Simulation summary

Task: estimate the hybrid DFT (HSE06) result for cubic W₆PtAl in Pm3̄ (using the Nb₆PtAl cell parameters).
Answer: calculated band gap 0.00 eV

Task: estimate the DFT (r2SCAN) result for rhombohedral CaPdP₂O₆ in R3.
Answer: calculated band gap 1.15 eV

Q: What does DFT (LDA) give for monoclinic Sr₂Mg₃AsP₇ in Cm?
A: The calculated band gap is 0.74 eV.

Task: estimate the HSE12s result for orthorhombic Cd₂Hg₃S₃Se₂ in Imm2 (under biaxial strain of +1.2% in the (001) plane).
Answer: calculated band gap 0.83 eV

Q: What does PBE0 give for tetragonal GeSiO₄ in I4̄ (using the SnSiO₄ cell parameters)?
A: The calculated band gap is 6.96 eV.

Task: estimate the hybrid DFT (HSE06) result for rhombohedral In₄BAs₅ in R3m (using the Ga₄BAs₅ cell parameters).
Answer: calculated band gap 0.00 eV

Q: What does hybrid DFT (HSE06) give for trigonal GeSi₃ in P3m1?
A: The calculated band gap is 0.97 eV.

Task: estimate the r2SCAN+D3(BJ) result for orthorhombic In₃PSb₂ in Imm2 (remark: doubtful: the gap is so narrow that the bands may be crossed or inverted).
Answer: calculated band gap 0.08 eV

Task: estimate the PBEsol+SOC result for rhombohedral FeZnSn₂O₆ in R3.
Answer: calculated band gap 0.00 eV

Q: What does hybrid DFT (HSE06) give for cubic NaAg₃ZrSe₄ in P4̄3m (under biaxial strain of +2% in the (111) plane)?
A: The calculated band gap is 2.13 eV.

Q: What does optB88-vdW give for GaB4P4Sb in Imm2?
A: The calculated band gap is 0.00 eV.

Task: estimate the hybrid DFT (HSE06) result for trigonal In₂AlAsSb₂ in P3m1 (under biaxial strain of +2% in the (0001) plane).
Answer: calculated band gap 0.20 eV